Simulation summary

Formula & Symmetry & System & Functional & Remark & Result \\
\hline
amorphous ternary oxide containing indium and zinc in a mole ratio of 1 to 5 & - & Zn atom (neighbours O at 1.89, 1.90, 1.91 and 2.26 Å; nearest metal Zn at 2.89 Å; 2.17 Å from the defect) at interstitial H (charge +1; as a hydroxyl; nearest metals Zn at 2.2 Å, Zn at 2.4 Å, Zn at 2.4 Å, Zn at 2.7 Å and In at 2.7 Å) & LAK on r2SCAN geometries & such values missed their lab check; a learned potential made the glass; includes a lasting rearrangement of the glass & ⁶⁷Zn quadrupolar coupling constant C_Q 38.3 MHz; quadrupolar asymmetry 0.41 \\
short-circuited Mo(110)/Hf$_{0.5}$Zr$_{0.5}$O$_2$(001)/Mo(110) capacitor with a polar Pca2_1 film & - & 8 cation planes thick, ordered alloy, bcc Mo strained to fit the film, abrupt single-domain model, polarization counted from cubic fluorite, with Sr in place of all the outermost cations and 1 O removed for each outermost cation at its top interface & r2SCAN+rVV10 & not checked against measurements & difference in electron barrier height averaged over both contacts (upward minus downward polarisation) 0.37 eV; energy difference between polarization states (up minus down) -0.44 J m⁻²; top electrode (TE) bias at which neither polarisation direction is energetically favoured (first-order approximation) 0.39 V \\
amorphous 1:3:6 indium-gallium-zinc oxide & - & Ga atom (bonded to 4 O; 3.79 Å from the defect) at interstitial H (charge -1; as a hydroxyl; nearest metals Zn at 2.3 Å, Zn at 2.4 Å, Ga at 2.6 Å, Zn at 2.6 Å and In at 3.0 Å) & LAK on r2SCAN geometries & such values missed their lab check; a learned potential made the glass; metals trap two of the electrons, and in HSE06 such forms are almost never as stable as charge +1; includes a lasting rearrangement of the glass & C_Q (e²qQ/h) of ⁷¹Ga 19.4 MHz \\
cassiterite (SnO$_2$) & - & Os-for-Sn substitution (Os$_{\mathrm{Sn}}$), N↑ − N↓ equivalent to 0 μB at q = +2 and 1 μB at q = +1, higher-lying local minimum at q = +1 & HSE06 & a lower electronic state was found; such values missed their lab check & spectral width of the emission at T = 0 K (e⁻ capture, initial q = +2) 0.49 eV \\
amorphous 1:2:1 indium-gallium-zinc oxide & - & O atom (bonded to 2 Ga and 1 Zn; 2.95 Å from the defect) at interstitial H (charge +1; as a hydroxyl; nearest metals Ga at 2.5 Å, In at 2.7 Å, In at 3.0 Å, Zn at 3.0 Å and Ga at 3.1 Å) & HSE06 on r2SCAN geometries & such values missed their lab check; a learned potential made the glass & electric quadrupole coupling constant C_Q of the O-17 nucleus 5.09 MHz \\
alpha-Al$_2$O$_3$ & - & Re-for-Al substitution (Re$_{\mathrm{Al}}$), total magnetization (μB): 2 for q = 0, 1 for q = -1 & DD-r2SCAN + one-dimensional multiphonon theory with HSE06 coupling & other routes probably dominate; such values missed their lab check badly, and real capture can be far faster & electron-capture cross section of the 0 charge state at 300 K, direct multiphonon process 5e-24 cm² \\
cell of 16 CaO formula units in the NaCl structure with 8 Be substituting for Ca & - & P1, one SQS, σ$_{ij}$ = 0, pseudocubic frame with a ≤ b ≤ c & PBEsol & not checked against measurements; the rock-salt cell is probably only metastable; the rock-salt cell is partly reconstructed; includes local shifts around the defects & mean Ca polar displacement along the a axis 0.144 Å; avg. Ca polar shift ∥ b 0.074 Å; average c-axis polar displacement of calcium atoms 0.183 Å; ionic polarization calculated from formal charges 45.8 μC/cm2 \\
cubic Sc$_2$O$_3$ & Ia$\bar{3}$ & Mg-for-Sc substitution complexed with a N-for-O substitution (Mg$_{\mathrm{Sc}}$–N$_{\mathrm{O}}$), charge +3, C1 symmetry, atom: the defect's Mg, with 5 O as neighbours & r2SCAN & - & Einstein frequency along the stiffest axis (all other atoms fixed) 386 1/cm; Einstein-oscillator wavenumber ν̃_E for one atom vibrating along its second-stiffest axis in an otherwise rigid lattice 372 1/cm; single-atom vibrational frequency in the softest direction with all other atoms frozen 321 1/cm \\
amorphous ternary oxide containing gallium and zinc in a mole ratio of 1 to 5 & - & Ga atom (neighbours O at 1.82, 1.86 and 1.93 Å; nearest metal Zn at 2.57 Å; 1.89 Å from the defect) with the most spin in its sphere at an O vacancy holding one H (charge 0; as H on metal; the missing O was bonded to 1 Ga and 2 Zn; nearest metals Zn at 1.6 Å, Ga at 1.9 Å, Zn at 1.9 Å, Zn at 3.1 Å and Zn at 3.5 Å) & LAK on r2SCAN geometries & a learned potential made the glass; it may ionize in a larger cell; this form is never the stable one in HSE06 & s-channel spin population in the atom's projector augmented-wave sphere 0.112 electrons; atomic p spin population (PAW sphere) 0.118 electrons; n$_d$↑ − n$_d$↓ in the atom's PAW sphere 0.011 electrons \\
Ir1 O2 & P4$_2$/mnm & Cr impurity, chemical potentials bounded by the elemental phases or spontaneous vacancy formation, competing compounds not considered & optB86b-vdW on r2SCAN geometries & the same calculation in r2SCAN missed its lab check & Q (V_Ir mechanism, equilibrium, Ir-rich, from the most stable site) 7.30 eV; equilibrium activation energy Q for diffusion via Ir vacancies in the O-rich limit, measured from its lowest-energy site 4.46 eV \\
4H-SiC & - & Ge-for-Si substitution complexed with a C vacancy defect (Ge$_{\mathrm{Si}}$–v$_{\mathrm{C}}$), hk configuration, Si(h) and C(k) sites, total magnetic moment 0 μ_B for q = +2 and 1 μ_B for q = +1 & HISS & the carrier changes its orbital on the way; such barriers missed their lab check, and real ones can be far lower & Marcus barrier height for electron trapping at the defect with charge +2 0.47 eV; ΔE$_b$ for hole capture, q = +1 (classical, from potential energy curves along the configuration coordinate) 0.71 eV; ΔE$_b$ for h⁺ capture (Marcus), initial charge state +1 0.82 eV \\
polar orthorhombic (Pca21) ZrO2 with Al on 3.12% of the cation sites and H on 1.56% of the anion sites & - & stress-free, one quasi-random Zr31AlO63H cell, single domain, axis 1 the long one and 3 along the polarization as counted from fluorite & HSE06 & not checked against measurements & piezoelectric strain constant d$_{33}$ -2.1 pm/V; piezoelectric strain constant d$_{31}$ -4.7 pm/V; piezoelectric strain constant d$_{32}$ -2.4 pm/V; piezoelectric strain constant d$_{15}$ -4.8 pm/V; piezoelectric strain constant d$_{24}$ 7.5 pm/V; d33,f piezo coefficient of a clamped thin film (c-axis direction) -4.07 pm/V \\
hexagonal GaN & - & Ca-for-Ga substitution complexed with a Zn-for-Ga substitution (Ca$_{\mathrm{Ga}}$–Zn$_{\mathrm{Ga}}$), charge -1, spin 1/2, about Cs symmetry, nucleus: Ca with 4 N at 2.21 to 2.26 Å, part of the defect, 2.23 Å from the atom with the most spin & r2SCAN on HSE06 geometries & - & calcium-43 NQCC -2.08 MHz; spin density integrated over the atom's Voronoi cell 0.038 electrons \\
amorphous ternary oxide containing indium and zinc in a mole ratio of 5 to 1 & - & O atom (bonded to 4 In; 2.61 Å from the defect) at interstitial H (charge +1; as a hydroxyl; nearest metals Zn at 2.4 Å, In at 2.6 Å, Zn at 2.7 Å, In at 2.7 Å and In at 2.8 Å) & HSE06 on r2SCAN geometries & such values missed their lab check; a learned potential made the glass & electric quadrupole coupling constant C_Q of the O-17 nucleus 3.80 MHz \\
α-TeO$_2$ & P4$_1$2$_1$2 & Ba-for-Te substitution (Ba$_{\mathrm{Te}}$), chemical potentials referenced to the elemental phases & rev-vdW-DF2 with HSE06 band edges & not checked against measurements & defect formation enthalpy with the Fermi energy at midgap -4.11 eV; most stable charge state with the Fermi level at midgap -2 e \\
copper substituted for nickel at the coincidence-site-lattice (CSL) interface of NiAl(110) and Ru(0001) & - & interfacial solute density of one atom per 0.93 nm², 8:15 surface cells in coincidence at 30°, ruthenium layer strained by -0.2% and -2.2% & PBEsol & the same calculation in r2SCAN missed its lab check; an idealized interface, with no sites tried inside the Ru; the conductor would break within itself first & Rice-Wang ΔW$_{sep}$ per solute, solute retained on the cleaved NiAl surface (< 0 embrittling) -0.02 eV \\
Hf1 O4 Zr1 & Pc & Ga-for-Hf substitution complexed with an Y-for-Hf substitution (Ga$_{\mathrm{Hf}}$–Y$_{\mathrm{Hf}}$), polar orthorhombic phase, Hf and Zr in alternate (001) planes, charge -1, spin 1/2, about C1 symmetry, nucleus: Ga with 6 O at 1.95 to 2.10 Å, part of the defect, 1.95 Å from the atom with the most spin & PBEsol on HSE06 geometries & a lower, rearranged state exists; the sign means little, as η is near 1 & ⁶⁹Ga nuclear quadrupole coupling eQV_zz/h -14.4 MHz \\
Al3 As4 In1 & P$\bar{4}$3m & Si-for-As substitution (Si$_{\mathrm{As}}$), ordered alloy, chemical potentials referenced to the elemental phases & rev-vdW-DF2 with HSE06 band edges & not checked against measurements & defect formation enthalpy with the Fermi energy at midgap 1.48 eV; most stable charge state with the Fermi level at midgap -1 e \\
an extra Ru atom in amorphous WO3 & - & charge 0, mean over cells' lowest sites & r2SCAN & a learned potential made the glass; charge or spin leaves the guest in some cells & Bader partial charge of ruthenium 1.18 e; total spin moment M$_{tot}$ 1 μ_B \\
SiO$_2$ on strained Si$_{0.75}$Ge$_{0.25}$(110), lattice-matched in-plane to Si & - & Si dangling bond (backed by three Si, a centre of the Pb family) near the interface, 0.9 Å into the Si0.75Ge0.25 from interface 1, total charge 0, reaction: Si• + NH3 → Si-NH2 + H & r2SCAN+rVV10 & one path at one site in one model; the bonds that change differ from those named; the released atom ends up bonded, not free; the products have a lower arrangement; not checked against measurements & FS energy referenced to the separated reactants, neutral dangling bond and gas-phase NH$_3$ 0.28 eV \\
cubic Y2O3 & Ia-3 & Hf on Y's site next to a vacancy of Y, charge -1, spin 1/2, on the Y site with 6 O at a mean 2.28 Å and the Y site with 6 O at a mean 2.28 Å, about C1 symmetry, nucleus: Y with 6 O at 2.21 to 2.37 Å, 2.28 Å from the atom with the most spin & DD-PBE0 on HSE06 geometries & this charge is never the stable one; the isotropic part lacks core polarization & A$_{iso}$(⁸⁹Y) 7.63 MHz; A$_{dip}$(⁸⁹Y) (A∥ = A$_{iso}$ + 2A_dip) -0.17 MHz \\
the reaction Ir(C2H4)2(acac)* → Ir(C2H4)2* + acac* on Ir(211) precovered with 7.7 CO per nm² & - & 1.82 nm² cell, acac: acetylacetonate & optB88-vdW//rev-vdW-DF2 & the same calculation in rev-vdW-DF2 missed its lab check on clean surfaces' barriers; the barrier may be too high, as the path starts above the reactants' lowest state; DFT didn't follow the whole path & forward activation barrier from the adsorbed reactant 0.53 eV; TS energy vs. gas-phase reactant -0.62 eV \\
zinc-blende InP & F$\bar{4}$3m & Si-for-In substitution complexed with an In vacancy defect (Si$_{\mathrm{In}}$–v$_{\mathrm{In}}$), charge -1, spin 1/2, about C1 symmetry, nucleus: P with 4 In at 2.56 to 2.60 Å, 4.05 Å from the atom with the most spin & HSE06 & the isotropic part lacks core polarization & smallest-magnitude principal value of the ³¹P hyperfine tensor 20.4 MHz; ³¹P principal hyperfine coupling constant (intermediate in magnitude) 21.2 MHz; largest-magnitude principal value of the ³¹P hyperfine tensor 65.8 MHz \\
the reaction CCCCC* → CCCC* + C* on Al/Co-terminated CoAl(110) & - & - & harmonic transition-state theory on optB88-vdW//rev-vdW-DF2 & the same calculation in rev-vdW-DF2 missed its lab check on barriers & log10(k$_{rev}$/s⁻¹) at 300 °C, per site at unit coverages -1.9 \\
the aqueous oxidation of the Si-Si bond of SiH(NH2)2-SiH3 (a cluster model of silicon-rich nitride) by peracetic acid & - & 3 further explicit waters, etchant at 1 mol/L, multistep oxidation & PBE0-D3(BJ)/SMD//B3LYP-D4 & this method missed its lab check; the change with temperature is unreliable & per-bond log10 TST rate (rate in s⁻¹) for 1 M etchant at T = 80 °C 6.5 \\
amorphous 2:1:2 indium-gallium-zinc oxide & - & O atom (bonded to 3 In and 1 Zn; 3.31 Å from the defect) at an O vacancy (charge +2; the missing O was bonded to 3 In; nearest metals In at 2.3 Å, In at 2.4 Å, In at 2.5 Å, Zn at 3.2 Å and In at 3.4 Å) & LAK on r2SCAN geometries & such values missed their lab check; a learned potential made the glass; includes a lasting rearrangement of the glass & electric quadrupole coupling constant C_Q of the O-17 nucleus 2.14 MHz \\
amorphous In-Zn oxide (In:Zn = 2:1) & - & In atom (bonded to 6 O; 3.29 Å from the defect) at interstitial H (charge -1; as H on metal; nearest metals Zn at 1.7 Å, In at 2.0 Å, Zn at 2.5 Å, In at 3.1 Å and In at 3.3 Å) & r2SCAN & not checked against measurements; a learned potential made the glass; usually not the lowest form at this charge; includes a lasting rearrangement of the glass; without the cell's charged background, about 0.2 eV higher per unit of positive charge; with the core hole its sign may differ & initial-state chemical shift of the In 1s binding energy from its mean in the defect-free film 0.12 eV; In 1s binding energy shift without final-state effects, relative to the same atom in the absence of the defect -0.09 eV \\
Ta(NMe2)5 adsorbed on fluorinated rutile TiO2(110), with 5.2 terminal F and 5.2 bridging F per nm² & - & not dissociated, surface concentration 0.87E14 cm-2 & r2SCAN+rVV10 & not checked against measurements; the gap nearly closes, so it's sensitive to the cell and method; depends on the slab's thickness; the surface is metastable, as it has a lower form; at best metastable, as a reacted form is lower in r2SCAN+rVV10 & adsorption energy, negative when adsorption is favourable -1.68 eV \\
reaction Ru(hfac)2(CO)2(g) + 6 HCOOH(g) → Ru(s) + 18 CO(g) + H2(g) + 12 HF(g) & - & hfac: hexafluoroacetylacetonate & optB88-vdW//rev-vdW-DF2 & this method missed its lab check, putting depositions too far uphill & ΔE$_{elec}$ of reaction 13.75 eV; Gibbs free energy of reaction at 200 °C and 1 bar partial pressure of each gas -5.80 eV; Gibbs free energy of reaction at 300 °C and 1 bar partial pressure of each gas -9.47 eV; Gibbs free energy of reaction at 400 °C and 1 bar partial pressure of each gas -13.12 eV \\
fluorinated (10$\bar{1}$0) facet of wurtzite-phase ZnO carrying 11.9 F per square nanometre & - & ligand transfer F* + TiBr4 → Br* + TiFBr3, which hands Br to a top Zn atom (originally bonded to 4 F and 1 O), 1.34 nm² surface cell & RPBE//r2SCAN+rVV10 & not checked against measurements; the surface is metastable, as it has a lower form & net reaction energy including product desorption, relative to the separated reactants -0.78 eV; E(adsorbed products) − E(separated reactants) 0.00 eV; E$_{des}$ of the gaseous product -0.77 eV \\
hydrolysis of the silicon-oxygen (Si-O) bond of the SiO$_2$ model cluster SiF$_3$-OSiH$_3$ in water, promoted by ethanoic acid & - & extra explicit waters: 3, etchant: 1 M, mechanism: associative & r2SCAN-D4/SMD//B3LYP-D4 & this method missed its lab check & Gibbs free energy of the fourth transition state (Si-O bond cleavage) relative to the separated reactants at 25 °C 25.2 kJ/mol; Gibbs free energy of the product complex relative to the separated reactants at 25 °C 15.7 kJ/mol \\
amorphous In-Ga-Zn oxide (In:Ga:Zn = 1:4:1) & - & Ga atom (bonded to 5 O; 3.11 Å from the defect) at interstitial H (charge +1; as a hydroxyl; nearest metals Ga at 2.5 Å, Ga at 2.6 Å, Ga at 2.6 Å, Ga at 3.1 Å and Ga at 3.2 Å) & HSE06 on r2SCAN geometries & such values missed their lab check; a learned potential made the glass; the sign means little, as η is near 1 & C_Q (e²qQ/h) of ⁷¹Ga 11.0 MHz \\